Computed values

crystal; space group; method; bulk modulus [GPa]
CdMg2S2Se; Cm; DFT-r2SCAN; 57
WRuCuNi; Pmmm; MACE-MPA-0 (machine-learned potential); 257
VHf2TaC4; R-3m; DFT-PBEsol; 287
Ta4W3Ir; Pmmm; PET-MAD-S 1.6 (machine-learned potential); 197